* Cu$_{2}$CoTe$_{3}$ [#12]: r2SCAN ħω_p (intraband, unscreened) 2.61 eV, lowest principal unscreened plasma frequency 1.55 eV, first (lowest) plasmon energy 16.92 eV, solar absorptance of an opaque sample 52 %, fraction of daylight transmitted by a 10-nm-thick film 38 %, width of the hyperbolic region 0.00 eV
* UCuGa [#194]: r2SCAN volume per atom 17.6 Å³ per atom
* BaIr [#194]: r²SCAN+rVV10 plasma frequency ω$_{p}$ 2.83 eV, √⟨v_F²⟩ 4.11 ×10⁵ m/s, ρλ 28.4 ×10⁻¹⁶ Ω m², minimum unscreened plasma frequency 1.49 eV, maximum plasma frequency 3.30 eV, resistivity × MFP along the best axis 20.3 ×10⁻¹⁶ Ω m²
* Cs$_{3}$TlCo$_{2}$Br$_{8}$ [#164]: r²SCAN+U+rVV10 m$_{h}$ (∥ ab) 3.7 m0, m$_{h}$* (∥ c) 5.7 m0
* Y$_{3}$Ru [#63]: r2SCAN Y 4d partial density of states at the Fermi level per eV per Y atom 0.91, Ru 4d partial density of states at the Fermi level per eV per Ru atom 0.37
* La$_{3}$Rh$_{3}$Sn [#63]: r2SCAN La 5d partial density of states at the Fermi level per eV per La atom 0.82, La 4f partial density of states at the Fermi level per eV per La atom 0.087, Rh 4d partial density of states at the Fermi level per eV per Rh atom 0.52, Sn 5s partial density of states at the Fermi level per eV per Sn atom 0.029, Sn 5p partial density of states at the Fermi level per eV per Sn atom 0.72
* β-berlinite (AlPO$_{4}$): r2SCAN electron DOS mass m$_{de}$ 0.54 m0, effective density of states in the conduction band at 300 K 1e+19 cm⁻³, gap to the next-higher conduction band 1.10 eV, m$_{h}$* 5.2 m0, hole DOS mass m$_{dh}$ 13 m0, valence band effective density of states N$_{v}$ at 300 K 1.1e+21 cm⁻³
* Sc$_{2}$MoO$_{6}$ [#136]: r2SCAN slope of E$_{g}$ versus pressure 14.4 meV/GPa, calculated V(dE_g/dV) -2.80 eV, calculated logarithmic volume derivative of the minimum direct bandgap -2.80 eV, bulk modulus B 194 GPa
* Y$_{4}$IrAg$_{3}$ [#123]: r2SCAN (remark: metallic, and in good metals electrons carry most of the heat) bulk-to-shear modulus ratio 2.73, P-wave velocity V$_{P}$ 3.96 km s⁻¹, transverse sound velocity 1.97 km s⁻¹, average elastic wave velocity v$_{m}$ 2.21 km s⁻¹, θ$_{Debye}$ 232 K, minimum lattice thermal conductivity κ$_{min}$ 0.55 W m⁻¹ K⁻¹
* TlSn$_{2}$SbO$_{8}$ [#65], 121Sb Mössbauer effect: r2SCAN isomeric shift of Sb referred to InSb 8.41 mm/s, Sb quadrupole coupling constant -3.37 mm/s, principal EFG component V$_{zz}$ at the Sb site 7.69 ×10²¹ V/m², Sb quadrupolar asymmetry parameter η$_{Q}$ 0.08
* CaScSe2 [R-3m]: r2SCAN Ca 3d partial density of states at the Fermi level per eV per Ca atom 0.27, Sc 3d partial density of states at the Fermi level per eV per Sc atom 1.41, Se 4p partial density of states at the Fermi level per eV per Se atom 0.055
* CsUSeS [#160]: r²SCAN+rVV10 absolute value of the spin moment μ$_{S}$ at the U site (SOC included) 2.42 μ_B, total spin magnetic moment with spin-orbit coupling 2.89 μB per formula unit
* V3MoRu2 [P4/mmm]: r2SCAN B$_{0}$ 255 GPa
* V$_{4}$C$_{3}$ [#65]: r2SCAN interband contribution to ε$_{2}$ at 3 eV 13, interband contribution to ε$_{2}$ at 5 eV 11
* Fe$_{2}$Co$_{3}$ [#166]: r2SCAN real part of the dielectric constant at a wavelength of 633 nm -1.8, imaginary permittivity ε″ at 633 nm 14
* TiTaMoCo [#216]: r2SCAN reflectance at 450 nm 62 %, reflectance at 550 nm 59 %, reflectance at 633 nm 57 %, reflectance at 650 nm 57 %